First-principles data

Formula  Space group  Functional  Result
Tl2Cr2AsS6  C2/m  r2SCAN meta-GGA  distance between the nearest chromium and sulfur atoms 2.41 Å; distance between the nearest arsenic and sulfur atoms 2.47 Å; distance between the nearest thallium and sulfur atoms 3.17 Å
SrCu4TiO(PO4)4  P4212  r2SCAN+U  distance between the nearest phosphorus and oxygen atoms 1.53 Å; distance between the nearest titanium and oxygen atoms 1.71 Å; distance between the nearest copper and oxygen atoms 1.92 Å; distance between the nearest strontium and oxygen atoms 2.60 Å
Rb3LaBr6  P21/c  r2SCAN+rVV10  distance between the nearest lanthanum and bromine atoms 2.93 Å; distance between the nearest rubidium and bromine atoms 3.32 Å
Ba3Pu2MoO9  Pc  r2SCAN+U  distance between the nearest molybdenum and oxygen atoms 2.02 Å; distance between the nearest plutonium and oxygen atoms 2.20 Å; distance between the nearest barium and oxygen atoms 2.79 Å
C10H8Hg2N6S4  C2/c  r2SCAN+rVV10  distance between the nearest carbon and hydrogen atoms 1.09 Å; distance between the nearest carbon and nitrogen atoms 1.17 Å; distance between the nearest carbon and sulfur atoms 1.66 Å; distance between the nearest mercury and sulfur atoms 2.43 Å
La3Ga5  Cmcm  r2SCAN meta-GGA  first-neighbor distance r(Ga–Ga) 2.60 Å; distance between the nearest lanthanum and gallium atoms 3.17 Å
Ba4Pt2Bi5  P2/m  r2SCAN+rVV10  first-neighbor distance r(Pt–Pt) 2.63 Å; distance between the nearest platinum and bismuth atoms 2.73 Å; first-neighbor distance r(Bi–Bi) 3.15 Å; distance between the nearest barium and platinum atoms 3.44 Å; distance between the nearest barium and bismuth atoms 3.55 Å
Hf6NiGe2  P-62m  r2SCAN meta-GGA  distance between the nearest hafnium and nickel atoms 2.57 Å; distance between the nearest hafnium and germanium atoms 2.86 Å
SrPdAl  P4/nmm  r2SCAN meta-GGA  distance between the nearest palladium and aluminum atoms 2.56 Å; distance between the nearest strontium and palladium atoms 3.32 Å
Sr2Cu15Zn2  R-3m  r2SCAN meta-GGA  first-neighbor distance r(Cu–Cu) 2.47 Å; first-neighbor distance r(Zn–Zn) 2.49 Å; distance between the nearest strontium and copper atoms 3.10 Å
CsSr2TaO5  Immm  r2SCAN meta-GGA  distance between the nearest tantalum and oxygen atoms 2.00 Å; distance between the nearest strontium and oxygen atoms 2.49 Å; distance between the nearest cesium and oxygen atoms 3.14 Å
Cs2Hg3F8  C2/m  r2SCAN meta-GGA  distance between the nearest mercury and fluorine atoms 2.28 Å; distance between the nearest cesium and fluorine atoms 2.91 Å
MgAg3Al  P21/c  r2SCAN meta-GGA  distance between the nearest silver and aluminum atoms 2.74 Å; distance between the nearest magnesium and silver atoms 2.80 Å
Sc4Rh2InGa  R-3m  r2SCAN meta-GGA  distance between the nearest scandium and gallium atoms 2.80 Å; distance between the nearest scandium and rhodium atoms 2.84 Å; distance between the nearest scandium and indium atoms 2.92 Å
BiCuIrO6  Pc  r2SCAN meta-GGA  distance between the nearest iridium and oxygen atoms 1.89 Å; distance between the nearest copper and oxygen atoms 1.98 Å; distance between the nearest bismuth and oxygen atoms 2.10 Å
Mn3Co4Si  I4/mmm  r2SCAN meta-GGA  distance between the nearest cobalt and silicon atoms 2.42 Å; distance between the nearest manganese and cobalt atoms 2.42 Å
Sc2AsS  P63/mmc  r2SCAN meta-GGA  distance between the nearest scandium and arsenic atoms 2.66 Å; distance between the nearest scandium and sulfur atoms 2.72 Å
Rb5LiNiSi2O8  C2/c  r2SCAN+U  distance between the nearest silicon and oxygen atoms 1.62 Å; distance between the nearest nickel and oxygen atoms 1.90 Å; distance between the nearest lithium and oxygen atoms 1.93 Å; distance between the nearest rubidium and oxygen atoms 2.78 Å
Pd6Ga2P  P-62m  r2SCAN meta-GGA  distance between the nearest palladium and phosphorus atoms 2.39 Å; distance between the nearest palladium and gallium atoms 2.55 Å
Tm2NpN4  Pbam  r2SCAN meta-GGA  distance between the nearest neptunium and nitrogen atoms 2.03 Å; distance between the nearest thulium and nitrogen atoms 2.27 Å
K2Co(OH)6  R-3  r2SCAN+U  distance between the nearest oxygen and hydrogen atoms 0.97 Å; distance between the nearest cobalt and oxygen atoms 1.89 Å; distance between the nearest potassium and oxygen atoms 2.74 Å
Y5ScSb6  C2/m  r2SCAN+rVV10  distance between the nearest scandium and antimony atoms 2.99 Å; distance between the nearest yttrium and antimony atoms 3.07 Å
LaAs3S6  P21/m  r2SCAN+rVV10  distance between the nearest arsenic and sulfur atoms 2.25 Å; distance between the nearest lanthanum and sulfur atoms 2.89 Å
K4PaU3O12  Im-3m  r2SCAN+U  distance between the nearest uranium and oxygen atoms 2.15 Å; distance between the nearest protactinium and oxygen atoms 2.17 Å; distance between the nearest potassium and oxygen atoms 3.05 Å